compound	symmetry	system	method	result
GaAlSi2As2	P6_3mc	-	r2SCAN+rVV10	ΔE_f -0.30 eV/atom
In2Ga3O6N	P6_3mc	-	DFT-r2SCAN	incompressibility 195 GPa
CdGaPS	R3m	-	r2SCANh	calculated E_gap 2.24 eV
La4BiHO3Te	Pmm2	temperature: 300	Boltzmann equation in r2SCAN	isotropic average of the lattice thermal conductivity tensor at 300 K (Boltzmann transport, r2SCAN meta-GGA) 4.04 W m⁻¹ K⁻¹; r2SCAN phonon thermal conductivity κ_ph in the direction of poorest heat conduction at 300 K 1.23 W m⁻¹ K⁻¹; ratio of the largest to the smallest principal lattice thermal conductivity at 300 K calculated with r2SCAN 4.5; mean fractional phonon linewidth ⟨Γ/ω⟩ at T = 300 K from r²SCAN 1.8 %; ratio of coherence conductivity κ_c to total lattice thermal conductivity κ_L at 300 K (BTE with the r2SCAN functional) 3.00 %
MgPdAs	F-43m	spin-orbit: if heavy	DFT-r2SCAN	α²F-weighted log-average phonon energy from r2SCAN, including any correction for SOC 10.5 meV; intrinsic London penetration depth from r²SCAN, with any correction for spin-orbit coupling 43 nm; clean-limit coherence length (r2SCAN, with any SOC correction) 193 nm; relative width of the superconducting gap distribution on the Fermi surface in r2SCAN, with any spin-orbit coupling correction 15 %; product λ⟨ω²⟩ of EPC constant and mean square phonon frequency in r2SCAN, with any SOC correction 140 meV²
ordered Sn0.5Ge0.5Se	R3m	-	DFT-r2SCAN	V/N 25.9 Å^3/atom
Ca3MgO	Pm-3m	-	DFT-r2SCAN	theoretical density 2.19 g cm⁻³; signed distance to the hull of all other phases (positive above) 84 meV per atom; atomisation energy per atom 3.40 eV/atom; D(E_F) 0.52 per eV per atom
NiPd3O8	C2/m	-	DFT-HSE06	calculated smallest direct gap 1.34 eV